crystal & symmetry & system & theory & remark & result & experimental value \\
\hline
CsPdBi & P21/m & (001) surface & r2SCAN+rVV10 & - & work function 1.60 eV & - \\
NdGaO₃ & Pnma & - & r2SCAN meta-GGA & 4f moments left out & net spin moment 0.00 μ_B/atom & - \\
Sr₄Cu₂O₇ & P2₁/c & - & r2SCAN meta-GGA & - & density 5.45 g/cm3; energy above the convex hull of competing phases -33 meV/atom; cohesive energy 4.88 eV/atom & - \\
Al₂S₃ & I4₁/amd & - & HSE06 hybrid DFT & - & ΔEf -1.21 eV/atom & Al2S3 (P61): formation enthalpy -172.9 kcal/mol, or -1.5 eV/atom (298 K, combustion microbomb calorimetry) \\
Ca₇SiN₆ & Pbcn & (112) surface plane & r2SCAN meta-GGA & - & ionization potential 2.19 eV & - \\
chalcopyrite MgSiAs₂ & - & - & Boltzmann equation in the hybrid HSE06 & - & off-diagonal share of the lattice thermal conductivity at 300 K in an HSE06 BTE calculation 1.00 %; max-to-min anisotropy ratio of the phonon thermal conductivity at 300 K from HSE06 BTE calculations 1.00; κL along the lowest-κ direction at 300 K (HSE06, BTE) 19.94 W/mK; mean relative phonon linewidth at 300 K (BTE, HSE06) 0.50 %; κl,avg (HSE06, T = 300 K) 20.0 W/mK & - \\
reidite (ZrSiO4) & I41/a & - & r2SCAN+rVV10 & - & net spin moment 0.00 μ_B/atom & - \\
La2MgGeO6 & R-3 & - & HSE06 hybrid DFT & - & calculated electronic band gap 5.99 eV & - \\